Computed values

[AM05] Cu3Sn [P63/mmc, no. 194], +1.5% shear, axes [1-100] and [11-20]: E_strained − E_unstrained = 0.133 meV atom⁻¹, shear stress = 0.282 GPa